{"compound": "Pt2ZrS3Te3", "space_group": "P3m1", "method": "HSE06", "remark": "doubtful: it includes the strain energy of another functional's geometry", "heat of formation [eV atom⁻¹]": -0.70}
{"compound": "CdGePBi", "space_group": "I212121, No. 24", "method": "PBEsol+D3(BJ)", "remark": "doubtful: it includes the strain energy of another functional's geometry", "heat of formation [eV atom⁻¹]": 0.17}